Computed values

According to r²SCAN+rVV10, MgF$_{2}$(100) [P4$_{2}$/mnm] covered by Au(111) [Fm-3m] (remark: this method failed a lab check: work of separation) has a separation work of 0.319 J m-2.

According to r²SCAN+rVV10, WN(0001) [P-6m2] covered by W(111) [Im-3m], coincidence cell 2 has a separation work of 6.51 J m-2, a d$_{min}$ (film–substrate) of 2.52 Å and a V$_{CPD}$ of -0.969 eV.

At the r²SCAN+rVV10 level, I41/amd TiO2(101) on Cmcm Ta3N5(001) shows a separation work of 2.16 J m-2, a d$_{min}$ (film–substrate) of 1.91 Å and an interface dipole of 1.63 eV.

According to r²SCAN+rVV10, P42/mnm CoGa3(111) on F-43m ZnTe(111)B, fit 3 (remark: this method failed a lab check: work of separation) has a separation work of 1.13 J m-2.

According to r²SCAN+rVV10, BaSnO$_{3}$(100) [Pm-3m] covered by NiSi$_{2}$(110) [Fm-3m] (remark: this method failed a lab check: work of separation) has a separation work of 1.42 J m-2.

At the r²SCAN+rVV10 level, ZrO$_{2}$(100) [Pca2$_{1}$] covered by ZnO(10-10) [P6$_{3}$mc], coincidence cell 2 shows a separation work of 1.47 J m-2, a d$_{min}$ (film–substrate) of 1.96 Å and an interface dipole of -0.536 eV.

At the r²SCAN+rVV10 level, BaTe(100) [Fm-3m] covered by CuSe$_{2}$(010) [Pnnm] (remark: this method failed a lab check: work of separation) shows a separation work of 0.495 J m-2.

According to r²SCAN+rVV10, YN(100) [Fm-3m] covered by BaZnF$_{4}$(010) [Cmc2$_{1}$] has a separation work of 0.603 J m-2, a d$_{min}$ (film–substrate) of 2.35 Å and an interface dipole of -0.448 eV.

According to r²SCAN+rVV10, P-6m2 MoC(10-10) on P-6m2 InSe(0001) (remark: this method failed a lab check: work of separation) has a separation work of 0.210 J m-2.

At the r²SCAN+rVV10 level, BaWO$_{4}$(001) [I4$_{1}$/a] covered by RbF(100) [Fm-3m] shows a separation work of 0.519 J m-2, a d$_{min}$ (film–substrate) of 2.63 Å and an interface dipole of -1.55 eV.

According to r²SCAN+rVV10, SrN$_{2}$O$_{6}$(100) [Pa-3] covered by Sn(100) [I4$_{1}$/amd] (remark: this method failed a lab check: work of separation) has a separation work of 0.223 J m-2.

According to r²SCAN+rVV10, KHoS$_{2}$(10-11) [R-3m] covered by SrO(100) [Fm-3m] has a separation work of 0.343 J m-2, a d$_{min}$ (film–substrate) of 2.56 Å and an interface dipole of 0.355 eV.

At the r²SCAN+rVV10 level, MoS$_{2}$(0001) [P6$_{3}$/mmc] covered by SiO$_{2}$(101) [P4$_{1}$2$_{1}$2] shows a separation work of 0.0959 J m-2, a d$_{min}$ (film–substrate) of 1.60 Å and an interface dipole of 0.621 eV.

According to r²SCAN+rVV10, GaN(0001)B [P6$_{3}$mc] covered by Tm(0001) [P6$_{3}$/mmc], coincidence cell 4 (remark: this method failed a lab check: work of separation) has a separation work of 4.11 J m-2.

According to r²SCAN+rVV10, YF$_{3}$(010) (β-YF3 type) with a Hf(0001) overlayer (remark: this method failed a lab check: a work of adhesion's change between two substrates) has an ideal work of separation (W$_{sep}$) of 0.910 J m-2, a work of adhesion (capped at twice the metal surface energy) of 0.914 J m-2 and an equilibrium wetting angle θ$_{eq}$ of 125 deg.

According to r²SCAN+rVV10, Re(0001) [P6$_{3}$/mmc] covered by Ru(0001) [P6$_{3}$/mmc], coincidence cell 2 has a separation work of 5.39 J m-2, a d$_{min}$ (film–substrate) of 2.48 Å and a V$_{CPD}$ of -0.0341 eV.

According to r²SCAN+rVV10, YScO$_{3}$(001) [Pnma] covered by NaCl(100) [Fm-3m], coincidence cell 2 has a separation work of 0.591 J m-2, a d$_{min}$ (film–substrate) of 2.30 Å and an interface dipole of -1.26 eV.

According to r²SCAN+rVV10, Fm-3m Pt(100) on P21/c HfO2(111), fit 2 (remark: this method failed a lab check: work of separation) has a separation work of 1.45 J m-2.

At the r²SCAN+rVV10 level, Im-3m W(100) on R32 Ni3Se2(10-11) shows a separation work of 3.51 J m-2, a d$_{min}$ (film–substrate) of 2.42 Å and a V$_{CPD}$ of -0.168 eV.

According to r²SCAN+rVV10, Pm-3m SrTiO3(110) on Fm-3m Ba2MgWO6(110), fit 2 has a separation work of 0.972 J m-2, a d$_{min}$ (film–substrate) of 2.12 Å and an interface dipole of 0.400 eV.

According to r²SCAN+rVV10, Fm-3m Cs2PbCl6(110) on Fd-3m Bi2Sn2O7(110) has a separation work of 0.474 J m-2, a d$_{min}$ (film–substrate) of 2.91 Å and an interface dipole of -0.290 eV.

According to r²SCAN+rVV10, BaZnF$_{4}$(010) [Cmc2$_{1}$] covered by ZnSe(100) [F-43m] has a separation work of 0.436 J m-2, a d$_{min}$ (film–substrate) of 2.06 Å and an interface dipole of 0.972 eV.

According to r²SCAN+rVV10, Nb$_{3}$Te(100) [Pm-3n] covered by Mg(10-10) [P6$_{3}$/mmc] has a separation work of 2.30 J m-2, a d$_{min}$ (film–substrate) of 2.78 Å and a V$_{CPD}$ of -0.219 eV.

According to r²SCAN+rVV10, Pnma Co2Si(001) on P42/nmc ZrO2(101), fit 3 (remark: this method failed a lab check: work of separation) has a separation work of 1.19 J m-2.